Computed values

- monoclinic Sb₂Te₃ [#12]: r2SCAN+rVV10 band centre from the valence band top (filled shells, Te 5p) -2.70 eV
- orthorhombic K₂NaTlP₂ [#72]: r2SCAN+rVV10 band centre from the valence band top (filled shells, P 3p) -1.26 eV
- monoclinic Cs₃NaNp₂S₆ [#12]: r2SCAN+rVV10 band centre from the valence band top (filled shells, S 3p) -1.77 eV
- rhombohedral Li₃TeS₃Br [#160]: r2SCAN meta-GGA band centre from the valence band top (filled shells, Br 4p) -1.71 eV